Compound & Symmetry & System & Method & Result \\
\hline
Ti2BC (100) & P21/m, No. 11 & 8.7-Å-thick slab & r2SCAN meta-GGA & vacuum work function 3.1 eV \\
Al2AsSb (11-20) & P3m1, No. 156 & 8.4-Å-thick slab & DFT-LDA & CBM depth below vacuum 4.1 eV \\